Task: estimate the strained cells' stresses (r2SCAN+rVV10) result for La2GeCl2 (P-3m1) (temperature: 900, bands: hse06, carriers: electrons, doping: 19).
Answer: longitudinal modulus, as AMSET was given it 68 GPa

Q: What does strained cells' stresses (r2SCAN) give for orthorhombic magnesium cadmium oxide (MgCdO2) (Pna21, #33) (temperature: 900, bands: hse06, carriers: electrons, doping: 19)?
A: The longitudinal modulus, as AMSET was given it is 159 GPa.

Q: What does strained cells' stresses (r2SCAN) give for orthorhombic LiGaSe2?
A: The longitudinal modulus, as AMSET was given it is 65 GPa.

Task: estimate the strained cells' stresses (r2SCAN+rVV10) result for ZnBe3Se4 (P-43m).
Answer: longitudinal modulus, as AMSET was given it 141 GPa

Q: What does strained cells' stresses (r2SCAN+rVV10) give for As2S3 (Pnma)?
A: The longitudinal modulus, as AMSET was given it is 45 GPa.

Task: estimate the strained cells' stresses (r2SCAN+rVV10) result for Tl2Hg3Te4 (C2/c).
Answer: longitudinal modulus, as AMSET was given it 42 GPa

Q: What does strained cells' stresses (r2SCAN) give for monoclinic Cu2In2TeS3 (C2, #5)?
A: The longitudinal modulus, as AMSET was given it is 100 GPa.

Task: estimate the strained cells' stresses (r2SCAN) result for chalcopyrite CuGaS2.
Answer: longitudinal modulus, as AMSET was given it 139 GPa